Simulation summary

SG4 gives Al$_4$GaN$_5$ (#44) (remark: doubtful) a hole conductivity effective mass (directional harmonic mean) of 0.895 m0. DFT-LDA predicts that CaI$_3$K (#148) (remark: doubtful) has a hole conductivity effective mass (directional harmonic mean) of 1.097 m0. DFT-LDA predicts that Al$_2$AsInP$_2$ (#119) has a hole conductivity effective mass (directional harmonic mean) of 0.231 m0. r2SCAN-L predicts that Ca$_2$Cl$_2$HgO$_2$ (#12) has a hole conductivity effective mass (directional harmonic mean) of 2.173 m0. r2SCAN+SOC gives KMg$_4$Sb$_3$ (#123) a hole conductivity effective mass (directional harmonic mean) of 0.631 m0. WC predicts that AgBa$_2$Sb (#160) has a hole conductivity effective mass (directional harmonic mean) of 0.753 m0. r2SCAN meta-GGA gives Hg2As3P (Pc) a hole conductivity effective mass (directional harmonic mean) of 0.511 m0, a frequency of the highest optical mode at Γ in the computed cell of 350.7 cm⁻¹ and a ΔE$_{mix}$ vs. Pna21 HgP$_2$ and Pna21 HgAs$_2$ of 20.01 meV/atom. r2SCAN+SOC gives AlAs$_5$Ga$_2$In$_2$ (#160) (remark: doubtful: the gap is so narrow that the bands may be inverted) a hole conductivity effective mass (directional harmonic mean) of 0.071 m0. r2SCAN meta-GGA predicts that Cl$_4$F$_2$GeRb$_2$ (#12) (remark: doubtful) has a hole conductivity effective mass (directional harmonic mean) of 1.601 m0. DFT (PBEsol) predicts that Ba3MoO6 (C2/m) has a hole conductivity effective mass (directional harmonic mean) of 1.767 m0, a G$_{VRH}$ of 22.05 GPa, an E$_{VRH}$ of 61.56 GPa, a ν$_H$ of 0.396 and a longitudinal sound velocity v$_l$ (polycrystalline) of 4.585 km/s. rVV10 gives Al$_2$I$_6$Sn (#146) a hole conductivity effective mass (directional harmonic mean) of 1.199 m0, a G$_{VRH}$ of 6.42 GPa, an E$_{VRH}$ of 16.63 GPa, a C$_{11}$ of 26.77 GPa, a C$_{12}$ of 9.15 GPa and a C$_{13}$ of 7.23 GPa. r2SCAN meta-GGA predicts that ZnSc2SSe3 (P1) has a hole conductivity effective mass (directional harmonic mean) of 2.466 m0 and a frequency of the highest optical mode at Γ in the computed cell of 337.9 cm⁻¹. SCAN predicts that O$_8$ScV$_2$Y (#119) has a hole conductivity effective mass (directional harmonic mean) of 4.071 m0. rVV10 gives Si2STe2Se (Cm) (remark: doubtful) a hole conductivity effective mass (directional harmonic mean) of 1.120 m0. BLYP predicts that K2Li4AsSb (Pmm2) (remark: doubtful) has a hole conductivity effective mass (directional harmonic mean) of 0.373 m0. vdW-DF-C09 predicts that Au2ZnSiS2Te2 (C2) has a hole conductivity effective mass (directional harmonic mean) of 0.579 m0. r2SCAN meta-GGA gives AgCl$_6$Ta (#148) (remark: doubtful) a hole conductivity effective mass (directional harmonic mean) of 2.706 m0. DFT (PBEsol) predicts that Cd$_2$P$_3$SbSi$_2$ (#5) has a hole conductivity effective mass (directional harmonic mean) of 0.184 m0, a G$_{VRH}$ of 34.35 GPa, an E$_{VRH}$ of 88.94 GPa, a ν$_H$ of 0.295 and a longitudinal sound velocity v$_l$ (polycrystalline) of 5.118 km/s. DFT (PBEsol) gives BiBrCa$_4$Te$_2$ (#139) a hole conductivity effective mass (directional harmonic mean) of 0.399 m0, a G$_{VRH}$ of 22.20 GPa, an E$_{VRH}$ of 55.16 GPa, a C$_{11}$ of 88.65 GPa, a C$_{12}$ of 12.85 GPa and a C$_{13}$ of 13.21 GPa. r2SCAN meta-GGA gives CdLiNaO$_4$Ti (#82) a hole conductivity effective mass (directional harmonic mean) of 2.818 m0 and a frequency of the highest optical mode at Γ in the computed cell of 736.2 cm⁻¹. r2SCAN meta-GGA gives CaRb$_2$Se$_4$Th (#10) (remark: doubtful) a hole conductivity effective mass (directional harmonic mean) of 1.220 m0. AM05 predicts that GaLiMg$_2$S$_4$ (#121) has a hole conductivity effective mass (directional harmonic mean) of 0.721 m0. DFT (PBEsol) gives Bi$_2$Ca$_3$O$_2$Sr$_2$ (#115) a hole conductivity effective mass (directional harmonic mean) of 0.179 m0, a G$_{VRH}$ of 28.24 GPa, an E$_{VRH}$ of 71.35 GPa, a frequency of the highest optical mode at Γ in the computed cell of 418.6 cm⁻¹, a ΔE$_{mix}$ vs. P4/mmm Sr$_5$Bi$_2$O$_2$ and P4/mmm Ca$_5$Bi$_2$O$_2$ of 10.40 meV/atom and a ν$_H$ of 0.263. rev-vdW-DF2 gives BiS$_2$SeY (#10) (remark: doubtful) a hole conductivity effective mass (directional harmonic mean) of 0.402 m0. DFT (PBEsol) gives AlGaK$_2$Te$_4$ (#121) a hole conductivity effective mass (directional harmonic mean) of 0.564 m0, a G$_{VRH}$ of 13.15 GPa, an E$_{VRH}$ of 32.65 GPa, a C$_{11}$ of 34.28 GPa and a C$_{12}$ of 13.61 GPa. HSE12s gives Ga4AlP2BiSb2 (Cm) a hole conductivity effective mass (directional harmonic mean) of 0.123 m0 and a ΔE$_{mix}$ vs. Cm Ga$_4$AlP$_2$Sb$_3$ and Cm Ga$_4$AlP$_2$Bi$_3$ of 3.355 meV/atom. DFT (PBEsol) gives Ag$_3$Au$_3$Fr$_2$S$_4$ (#2) a hole conductivity effective mass (directional harmonic mean) of 0.478 m0, a G$_{VRH}$ of 6.62 GPa, an E$_{VRH}$ of 16.79 GPa, a frequency of the highest optical mode at Γ in the computed cell of 354.4 cm⁻¹, a ν$_H$ of 0.269 and a longitudinal sound velocity v$_l$ (polycrystalline) of 1.752 km/s. vdW-DF-cx predicts that AgCd$_2$GaSe$_4$ (#121) has a hole conductivity effective mass (directional harmonic mean) of 0.129 m0. r2SCAN+SOC predicts that HfS$_8$Sn$_2$Zr (#119) has a hole conductivity effective mass (directional harmonic mean) of 0.883 m0. r2SCAN+rVV10 predicts that AuLuO$_2$ (#194) has a hole conductivity effective mass (directional harmonic mean) of 0.673 m0. r2SCAN meta-GGA gives Al$_2$MgTe$_4$ (#111) (remark: doubtful) a hole conductivity effective mass (directional harmonic mean) of 0.743 m0. HISS gives B$_2$Ba$_2$CaSe$_6$ (#12) a hole conductivity effective mass (directional harmonic mean) of 0.566 m0 and a frequency of the highest optical mode at Γ in the computed cell of 776.9 cm⁻¹.